Simulation summary

When Y2Mn3Te3O18 (R-3c) is calculated with r²SCAN+rVV10, the bulk modulus K is 128 GPa.
When orthorhombic SnSe (Pnma, orthorhombic) is calculated with HSE06+D3, the computed bandgap is 0.20 eV. When SnSe (Pnma) is measured, the band gap is 0.9 eV (Pnma, indirect).
When tetragonal Ba₂CuTaNb₂O₁₀ (P4/mmm, tetragonal) is calculated with r2SCAN meta-GGA, the volumetric mass density is 5.64 g/cm^3, the E_compound − E_competing phases is 67 meV per atom and the cohesive energy per atom is 6.45 eV/atom.
We ran HSE06 hybrid DFT on BaCuSF (P4/nmm) and found that its computed min. direct gap is 2.76 eV and its computed SOC-corrected band gap is 2.76 eV. Measurements on BaCuSF (P4/nmm) find a band gap of 3.2 eV (P4/nmm, 298 K, bulk, undoped) and a band gap of 3.2 eV (298 K, bulk sample, undoped).
We ran r2SCAN meta-GGA on orthorhombic Ru₅Si₄ (Pnma, orthorhombic) and found that its total magnetic moment per atom is 0.00 μB/atom.
We ran r2SCAN meta-GGA on rock-salt HoSe and found that its surface energy weighted by Wulff facet area fractions is 0.48 J m-2, its flatness of the crystal's equilibrium form is 1, its elongation of the equilibrium crystal shape is 1 and its 5 nm particle formation energy is -1.884 eV/atom.
When NiAs-type AlAs (P6₃/mmc, hexagonal) is calculated with r²SCAN+rVV10, the volumetric mass density is 4.71 g/cm^3, the E_compound − E_competing phases is 288 meV per atom, the cohesive energy per atom is 3.72 eV/atom and the D(EF) is 0.14 per eV per atom. When AlAs (F-43m) is measured, the cohesive energy is 3.78 eV per atom (bulk 3D crystal). When AlAs (zincblende, F-43m) is measured, the density is 3.76 g/cm³.
We ran r2SCAN meta-GGA on the (011) surface of Ag3CuS3 (P21/m) and found that its work function φ is 5.43 eV.